Simulation summary

crystal & symmetry & system & method & ΔM$_{tot}$ per vacancy [μ_B] \\
\hline
Li$_{6}$Ni$_{9}$(PO$_{4}$)$_{8}$ & #2 & neutral missing O atom & r2SCAN+U & 0.00 \\
CaIrCu & #74 & neutral missing Cu atom & DFT (r2SCAN) & -0.67 \\
CaMnSnO$_{4}$ & #74 & neutral missing O atom & r2SCAN+U & 0.00 \\
FeB-type TiSi & #62 & neutral missing Ti atom & DFT (r2SCAN) & 0.00 \\
In$_{2}$SeS & #31 & neutral missing Se atom & r2SCAN+rVV10 & 0.00 \\
Cu2ZnSnTe2S2 & C2 & neutral S vacancy & r2SCAN+rVV10 & 0.00 \\
La$_{4}$Al$_{2}$O$_{9}$ & #14 & neutral missing O atom & hybrid DFT (HSE06) & 0.00 \\
SrCa$_{3}$O$_{4}$ & #221 & neutral missing O atom & DFT (r2SCAN) & 0.00 \\